- Ga4SnO8 (C2/m, monoclinic): MACE-MPA-0 (machine-learned potential) volume 12 Å³/atom
- Mg2CdZnO4 (Pm, monoclinic), +1.6% biaxial strain parallel to (001): revPBE+D3(BJ) effective mass of electrons 0.25 m₀
- Ti2Ni2InP (R3m): revPBE+U volume 16 Å³/atom
- FeTeS (Pmn21, orthorhombic): PBE lowest ω_opt(Γ) (< 0 if imaginary) 123.2 1/cm
- Cd2PI (P3m1, trigonal), -1.6% biaxial strain parallel to (0001): rev-vdW-DF2 strain along the (0001) plane normal 0.856 %
- WMo3Te8 (Pm, monoclinic), +1% strain along the [010] axis, no transverse cell relaxation: PBE+D3(BJ) DOS near EF (about ±0.4 eV) 0.349 states/eV per atom, E(ε) − E(0) 0.869 meV atom⁻¹, axial stress under uniaxial loading (tensile positive) 1.298 GPa
- Ga2PAs (P3m1, trigonal), +3% biaxial strain parallel to (0001): PBEsol volume 22 Å³/atom
- ScLuO3 (P3m1), -1% uniaxial strain along [1-100]: PBEsol a-axis lattice constant 3.435 Å, unit-cell parameter c 5.595 Å, density ρ 7.705 g/cc, mean nearest-neighbour distance 2.130 Å, d_min(Sc–first shell) 2.042 Å, distance from scandium to the furthest atom in its first coordination sphere 2.100 Å